formula; symmetry; case; method; remark; result
TiSi2; Fddd; Fe solute, rich limits from the elemental reference phases or the onset of spontaneous vacancy formation, neglecting secondary compound phases; optB86b-vdW on r²SCAN geometries; not checked against measurements; "equilibrium interstitial diffusion activation energy Q in the Ti-rich limit, measured from its lowest-energy site 2.09 eV; equilibrium interstitial diffusion activation energy Q in the Si-rich limit, measured from its lowest-energy site 2.92 eV"
MoOCl4 on clean W(110); -; coverage 0.88 per nm², reacted: split into MoCl2 (on W), O (on W) and 2 × Cl (on W), 1 Mo-O and 2 Mo-Cl bonds opened; r²SCAN+rVV10; -; "summed Bader charge over the original adsorbate atoms -3.13 e; change in surface work function due to the adsorbate -0.39 eV"
bare monoclinic WO3(001); -; ordered monolayer of the thiol C18H38S (R-SH → RS* + H*, R = octadecyl, H* on a surface anion), 1.84 molecules per nm², 1 per cell; optB88-vdW on rev-vdW-DF2 geometries; "not checked against measurements; protons moved, so the layer isn't quite the equation's product"; ΔE_rxn per molecule (vs uncoated surface + gas, negative if favourable) -2.99 eV
ordered Hf0.5Zr0.5O2; Pc; vacancy on the hafnium sublattice, atomically ordered alloy, global-minimum geometry for each charge state q; HSE06 hybrid DFT; not checked against measurements; "ε(-2/-4) − E_VBM at ΔV/V = -1.5% (hydrostatic) 2.013 eV; ε(-2/-4) − E_VBM at ΔV/V = +1.5% (hydrostatic) 1.904 eV; thermodynamic transition level ε(-2/-4) relative to the valence band maximum under -2% biaxial strain in the (001) plane 2.115 eV; thermodynamic transition level ε(-2/-4) relative to the valence band maximum under +2% biaxial strain in the (001) plane 1.809 eV; ε(-2/-4) − E_VBM under [100] uniaxial stress at -1% strain 1.981 eV; ε(-2/-4) − E_VBM under [100] uniaxial stress at +1% strain 1.929 eV"
the reaction cyclo[CH(CH3)CH2CH2CH2CH2CH2]* → cyclo[C(CH3)CH2CH2CH2CH2CH2]* + H* on Mo(110); -; -; rev-vdW-DF2; this method missed its lab check; "E_a from the adsorbed reactant 0.92 eV; transition-state energy referenced to the vapor-phase reactant 0.17 eV"
fluorine interstitial defect in amorphous In-Ga-Zn oxide of metal composition In:Ga:Zn = 2:1:1; -; fluoride site at q = -1, bond lengths F–Ga 1.99 Å and F–In 2.19 Å, E_F at the CBM, referenced to ½F2; HISS; "a learned potential made the glass; not checked against measurements; one site in one model"; ΔE_f (charge -1) -3.54 eV
(010) facet of beta-phase Ga2O3 hydroxylated to 5.8 terminal and 5.8 bridging OH sites per nm²; -; "band of the Ga-O stretch of OH bonded to Ga (the 3rd highest in wavenumber of 3 such; 2 modes per cell), cell covering 1.4 square nanometres"; DFT (PBEsol); "not checked against measurements; rough, from few k-points"; in-plane IR intensity per cell (x + y) 210 km/mol
gas-phase addition pathway from MoO2I2 + CH3OH to MoO(CH3O)(OH)I2; -; -; PBE0-D3(BJ)//ωB97X-D3(BJ); not checked against measurements; ΔH_rxn at 298 K -35.7 kJ/mol